Computed values

Within r2SCAN+rVV10, a full inhibitor layer of (dimethylamino)trimethylsilane (bound by SiMe3(NMe2) → SiC3H9* + C2H6N*) on 0.25 ML O(hcp)/Ru(0001) in the (2×2) phase (1.76 nm² cell, 1.1 molecules per nm²) (remark: this method missed its lab check on layers' densities and losses) is found to have a mean reaction energy per molecule of -2.23 eV and a reaction energy of putting back the most weakly held molecule of -2.23 eV.
A full inhibitor layer of trimethoxy(propyl)silane (bound by Si(nPr)(OMe)3 + H* → SiC5H13O2* + CH4O) on amorphous SiO$_{2}$ surface bearing 4.1 OH groups per nm² (1.45 nm² cell, 2.8 molecules per nm²) was studied in r2SCAN+rVV10 (remark: this method missed its lab check on layers' densities and losses; one patch of a glass that a learned potential made; the slab has a lower form; this layer may not form), where its mean reaction energy per molecule equals -0.68 eV and its reaction energy of putting back the most weakly held molecule equals -0.71 eV.